Calculated properties

Ca3Sn2O7 [Cmc21] was studied in the Bethe-Salpeter equation (on r2SCAN's bands), where its E_b^BSE (lowest singlet exciton) equals 0.391 eV, its ΔE_ST equals 78.0 meV, its first bright exciton's oscillator strength in its most strongly absorbed polarisation equals 0.69 per nm³, its total oscillator strength of the lowest bright exciton equals 0.23 per nm³, its E(first non-dark singlet) − E(S_1) equals 0.000 meV and its energy of the first bright exciton relative to the lowest singlet exciton equals 112 meV. Sm(OH)3 [P63/m] was studied in the Bethe-Salpeter equation (on r2SCAN's bands), where its E_b^BSE (lowest singlet exciton) equals 0.656 eV, its first bright exciton's oscillator strength in its most strongly absorbed polarisation equals 3.7 per nm³, its total oscillator strength of the lowest bright exciton equals 1.22 per nm³, its E(first non-dark singlet) − E(S_1) equals 0.000 meV and its energy of the first bright exciton relative to the lowest singlet exciton equals 0.000 meV.